Calculated properties

When a Si dangling bond (backed by two Si and one Ge) with added SH near the interface of HfO2/SiO2 on Si0.75Ge0.25(001) strained to Si (0.5 Å deep in Si0.75Ge0.25, from interface 1 at its top (001) face bordering SiO2) is calculated with HISS (remark: one site in one model; the site was built around H, so may be tight; a lower structure may be missing; its depth differs with its charge; not checked against measurements), the binding energy (positive if bound) relative to a free SH radical (charge 0 before and after) is 3.24 eV, the binding energy (positive if bound) relative to a free SH radical (Fermi level at the VBM of Si0.75Ge0.25) is 3.24 eV, the binding energy (positive if bound) relative to a free SH radical (Fermi level at mid-gap of Si0.75Ge0.25) is 3.24 eV and the binding energy (positive if bound) relative to a free SH radical (Fermi level at the CBM of Si0.75Ge0.25) is 2.96 eV.